| compound | symmetry | case | method | result |
|---|---|---|---|---|
| Hg2Zn3Se4Te(0 1 0) | R3m, #160 | 4.2 Å thick film | r2SCAN | γ_surf 0.2 J/m² |
| MgNi5P2 | Immm, #71 | - | vdW-DF3-opt1 | density of states within about 0.4 eV of the Fermi energy 0.558 states/eV per atom |
| LiPd2 | Fd-3m, #227 | Au_{Li}, substituted fraction x = 1/8 | AM05 | density of states within about 0.4 eV of the Fermi energy 0.502 states/eV per atom |
| SnTe5 | - | (100) thin film, ca. 11 Å thick, outermost tellurium exchanged for selenium | LDA | density of states within about 0.2 eV of the Fermi energy 0.658 states/eV per atom |